{"compound": "beryllium niobium oxide (BeNb2O4)", "space_group": "P63/mmc", "method": "r²SCAN", "bulk modulus B_0 [GPa]": 184}
{"compound": "GeV3O9", "space_group": "Cc", "method": "r²SCAN+U", "bulk modulus B_0 [GPa]": 51}
{"compound": "chromium vanadium nitride (CrV3N4)", "space_group": "P-6m2", "method": "r²SCAN", "bulk modulus B_0 [GPa]": 363}
{"compound": "zirconium niobium nitride (ZrNb10N)", "space_group": "P4/nmm", "method": "r²SCAN", "bulk modulus B_0 [GPa]": 182}
{"compound": "K4O2Cl2", "space_group": "I4/mmm", "method": "r²SCAN+rVV10", "bulk modulus B_0 [GPa]": 22}
{"compound": "Na4Zn3V3O12Cl", "space_group": "R3c", "method": "r²SCAN", "bulk modulus B_0 [GPa]": 40}
{"compound": "lithium uranium fluoride (LiUF6)", "space_group": "R-3", "method": "r²SCAN+U", "bulk modulus B_0 [GPa]": 15}
{"compound": "lithium copper oxide (LiCuO2)", "space_group": "I41/amd", "method": "r²SCAN+U+rVV10", "bulk modulus B_0 [GPa]": 146}